Computed values

When trigonal MoSn₂S₂Se₄ [P3̄m1, No. 164] (at 3 gigapascals) is calculated with rev-vdW-DF2, the ΔV/V is -6.687 %.
We ran PBE+D3 on rock salt SiC and found that its formation energy per atom is 0.5 eV per atom. In experiments on SiC (phase not stated), the formation enthalpy is -65.3 kJ/mol (298 K, marked uncertain).
When tetragonal La₂MoSbTe₂ [P4̄m2, No. 115] is calculated with MACE-MPA-0 (machine-learned potential), the volume per atom is 30 A^3/atom.
When monoclinic GeC₅Si₂ [Cm, No. 8] (uniaxially strained by +2% along [100]) is calculated with GFN1-xTB (tight binding), the ΔE vs. the undeformed cell is 5.720 meV atom⁻¹ and the uniaxial stress σ (positive in tension) is 9.221 GPa.
When tetragonal PtNiCu₆ [P4/mmm, No. 123] is calculated with PBE, the lattice parameter a is 3.682 Å, the length of lattice vector c is 7.277 Å, the ρ is 10.69 g/cm^3, the nearest-neighbor distance averaged over all atoms is 2.552 Å, the smallest first-neighbour distance of copper is 2.535 Å and the distance from Cu to its farthest first-shell neighbor is 2.642 Å.
We ran RPBE on orthorhombic FeSb [Cmcm, No. 63] and found that its electronic density of states near the Fermi level (within about 0.4 eV) is 0.822 states/eV per atom and its largest local magnetic moment (spin contribution) is 1.790 Bohr magnetons.
We ran PBE on tetragonal Fe₂NiNO [I4mm, No. 107] and found that its electronic density of states near the Fermi level (within about 0.2 eV) is 0.829 states/eV per atom, its DOS spin polarization near EF is -57.81 % and its largest local magnetic moment (spin contribution) is 3.450 Bohr magnetons.
When tetragonal TiCo₂Al [P4/mmm, No. 123] (uniaxially strained by -3% along [001]) is calculated with PBE, the magnetization M is 0.2 μB per atom. As measured, unstrained TiCo2Al (L2_1, Fm-3m) has a saturation moment per atom of 0.175 μB.
When monoclinic WSnGe₂O₈ [P2/m, No. 10] is calculated with revTPSS (remark: doubtful: it includes the strain energy of another functional's geometry), the formation energy per atom is -1.7 eV per atom.
We ran LDA on h-WO₃ [P6/mmm, No. 191] and found that its elastic constant C33 is 621.9 GPa, its elastic constant C44 is 59.23 GPa, its Poisson's ratio (Voigt–Reuss–Hill average) is 0.245, its longitudinal wave speed cL in a polycrystal is 7.363 km s⁻¹, its aggregate shear-wave velocity VS is 4.279 km s⁻¹ and its Debye temperature ΘD from the average sound velocity is 574.7 K. In the lab, WO3 (phase not stated) shows a Debye temperature of 380 K (1 to 55 K, calorimetric, heat capacity).
When tetragonal HfZrSiGeO₈ [I4̄m2, No. 119] is calculated with HSE06@PBE, the computed Eg (direct) is 7.058 eV.
When cubic CsLiCrO₄ [F4̄3m, No. 216] (+3% biaxial strain parallel to (111)) is calculated with r²SCAN+rVV10, the lowest zone-centre optic mode frequency (negative when imaginary) is -38.64 cm⁻¹.
We ran LDA on orthorhombic Ag₃Sb [Pmmn, No. 59] (+2% biaxial strain parallel to (010)) and found that its electronic density of states near the Fermi level (within about 0.2 eV) is 0.234 states/eV per atom.
We ran rev-vdW-DF2 on In2AlB3N6 [P-6] and found that its computed Eg is 2.0 eV.
We ran MACE-MPA-0 (machine-learned potential) on monoclinic Y₂TaNbO₈ [C2, No. 5] (remark: without LO-TO splitting) and found that its maximum zone-center phonon frequency (no LO-TO splitting) is 775 cm⁻¹.
When tetragonal AuCuSb [P4/nmm, No. 129] is calculated with MACE-MPA-0 (machine-learned potential) (remark: doubtful: it relaxed to a cell whose proportions differ from the given one's by over 8%), the modulus of rigidity (Hill average) is 13.12 GPa, the Young's modulus (Voigt–Reuss–Hill average) is 37.15 GPa, the elastic constant C11 is 82.71 GPa, the elastic constant C12 is 59.52 GPa, the elastic constant C13 is 80.12 GPa and the elastic constant C33 is 113.0 GPa.